With r2SCAN meta-GGA, we obtain for an O atom (bonded to 1 In, 1 Ga and 2 Zn at 1.83 to 2.26 Å) in amorphous In-Ga-Zn oxide (In:Ga:Zn = 2:1:2) (defect-free, quenched sample 2) (remark: such values missed their lab check; a learned potential made the glass) a nuclear quadrupole coupling constant C_Q of ¹⁷O of -1.37 MHz and a quadrupolar asymmetry parameter ηQ of 0.23.
With DD-RSH-CAM, we obtain for a titanium-for-zirconium substitution in orthorhombic ZrHfO4 (No. 65) a shortest Ti–O separation, defect charge -1 of 2.05 Å, a titanium displacement from the lattice site in the -1 charge state of 0.01 Å, a shortest Ti–O separation, defect charge -2 of 2.17 Å and a titanium displacement from the lattice site in the -2 charge state of 0.00 Å.
With transition-state theory on optB88-vdW//r²SCAN+rVV10, we obtain for the reaction [C6H6N]* + Hf(NMe2)4 → NMe2* + [C6H6N]Hf(NMe2)3 (Hf(NMe2)4 = tetrakis(dimethylamido)hafnium) at a full inhibitor layer of aniline (bound by aniline + OH* → C6H6N* + H2O; 3.6 per nm²), less one molecule per cell, on wurtzite CoO(0001) with 5.7 bridging OH per nm² (a model of cobalt's native oxide) (1.40 nm² cell, gas at 10 Pa) (remark: not checked against measurements; in the adsorbed product the ligand only bridges to the surface; this method nearly closes the oxide's gap; with estimated vibrations) a −kB d ln k_des/d(1/T) of the gaseous product at 250 °C of 1.36 eV and a log10 of the desorption rate constant of the gaseous product in s⁻¹ at 250 °C of 7.9.
Calculations on the reaction RuCp2 → Ru(C5H5)* + C5H5* (RuCp2 = bis(cyclopentadienyl)ruthenium) on model native oxide of Cu: Cu2O(100), bridging OH coverage 5.6 per nm² (1.43 nm² periodic slab, gas held at 10 Pa) with transition-state theory on r²SCAN+rVV10 (remark: this method missed its lab check on sticking probabilities; the product can fall back, so it assumes a further step that takes 1 s; with estimated vibrations) yield a log10(r_net / s⁻¹) per site at 150 °C, competing reactions neglected of -31.4, a log10(r_net / s⁻¹) per site at 250 °C, competing reactions neglected of -27.9, a log10(r_net / s⁻¹) per site at 350 °C, competing reactions neglected of -25.5 and a log10(r_net / s⁻¹) per site at 450 °C, competing reactions neglected of -23.7.